Calculated properties

| crystal | space group | case | functional | remark | result |
|---|---|---|---|---|---|
| La2MoO6 | P-31m | - | vdW-DF-C09 | - | directionally averaged hole effective mass (harmonic mean) 1.083 mₑ |
| CaMgAsI | Pmm2 | - | PBE+SOC | doubtful | directionally averaged hole effective mass (harmonic mean) 1.982 mₑ |
| β-quartz SiO2 | - | uniaxially strained by +1.5% along [1-100] | r²SCAN | - | E(ε) − E(0) 1.276 meV/atom; uniaxial stress (tension positive) 2.068 GPa |
| InGa2As3 | P3m1 | +1.6% biaxial (10-10) strain at constant perpendicular cell length | PBEsol+D4 | - | E(ε) − E(0) 5.904 meV/atom; average in-plane stress (tensile positive) 2.397 GPa |